1. Zn6InGa6 (Immm): r2SCAN real part of the dielectric function at 633 nm -49, imaginary dielectric function ε2(633 nm) 26
2. ordered Sc2BiSb0.5As0.5 (#10): r²SCAN+rVV10 real part of the dielectric function at 633 nm 8.8, imaginary dielectric function ε2(633 nm) 13
3. Ba2Ag4GeBi3 (P-4m2): r²SCAN+rVV10 real part of the dielectric function at 633 nm 5.0, imaginary dielectric function ε2(633 nm) 11
4. MnNi2 (I41/amd): r2SCAN real part of the dielectric function at 633 nm -1.7, imaginary dielectric function ε2(633 nm) 23